First-principles data

| Crystal | Space group | System | Theory | Remark | Relaxed interlayer spacing d_1,2 (layers numbered from the top) [Å] | Relaxed interlayer spacing d_2,3 (layers numbered from the top) [Å] | Relaxed interlayer spacing d_3,4 (layers numbered from the top) [Å] |
|---|---|---|---|---|---|---|---|
| titanium aluminide | P4/mmm, no. 123 | freestanding (111) thin film (t = 1.16 nm), indices of the four-atom cell, 5 atomic layers | r2SCAN | magnetic here, unlike the bulk, perhaps spuriously | 2.305 | 2.314 | 2.314 |
| Al3Hf | I4/mmm | free-standing 1.99 nm thick (001) film, D022 structure, 9 atomic layers, both faces Al-terminated | r2SCAN | - | 2.130 | 2.163 | 2.227 |
| titanium nitride | Fm-3m, no. 225 | freestanding (100) thin film (t = 1.06 nm), 5 atomic layers, with 5.6 H atoms/nm² adsorbed in an ordered layer on the top face | r2SCAN | the adsorbed layer is unstable against desorbing as molecules | 2.132 | 2.134 | 2.123 |
| TiSi2 | Cmcm | free-standing 1.07 nm thick (001) film, 6 atomic layers | r2SCAN | - | 1.753 | 1.814 | 1.781 |
| iridium | Fm-3m, no. 225 | freestanding (100) thin film (t = 5.01 nm), 26 atomic layers | r2SCAN | - | 1.818 | 1.946 | 1.929 |
| tungsten disilicide | I4/mmm, no. 139 | freestanding (001) thin film (t = 3.12 nm), 24 atomic layers, both faces Si-terminated and cut 1.29 Å above the next W layer | r2SCAN | - | 1.247 | 1.267 | 1.293 |